Computed values

At the r2SCAN meta-GGA level, Cu2HgSiSe3S [Cm] shows a rms displacement at 298 K (S, a) of 0.098 Å, a rms displacement at 298 K (S, b) of 0.105 Å and a rms displacement at 298 K (S, c) of 0.090 Å. According to r2SCAN meta-GGA, CdGeN2 (cadmium germanium nitride) [I-42d] has a refractive indices for light polarised (across c) of 2.512 and a refractive indices for light polarised (along c) of 2.490. According to r2SCAN+rVV10, Si2N2O(100) covered by Ta3S2(010) has an interface dipole of -0.13 eV. At the HSE06 + spin-orbit coupling level, Pb3SnTe4 [Pm-3m] shows a undoped conductivity over relaxation time (300 K) of 2.7 ×10¹⁸ per Ω m s, a undoped conductivity over relaxation time (600 K) of 4.2 ×10¹⁸ per Ω m s and a undoped conductivity over relaxation time (900 K) of 6.5 ×10¹⁸ per Ω m s.